Calculated properties

1. Au2 Cs1 O4 Rb1 (Amm2): r2SCAN+D3(BJ)-ATM effective mass of electrons 1.58 m0
2. Cl4 Fr2 I2 Mn1 (I4/mmm), +0.5% biaxial strain in the (001) plane: r2SCAN+rVV10 maximum atom-resolved spin moment 3.489 Bohr magnetons, strain energy per atom 0.213 meV/atom, average in-plane stress (σxx + σyy)/2 (tensile > 0) 0.207 GPa
3. beta-tin Ge (I4_1/amd): PET-OMat-S (machine-learned potential) highest Gamma-point phonon wavenumber of the calculated cell 179.2 cm^-1
4. Ge1 Ru1 Sn1 (F-43m): MS0 N(E) within ~0.2 eV of EF 0.763 states/eV per atom, ⟨vF⟩ 5.000 10⁵ m/s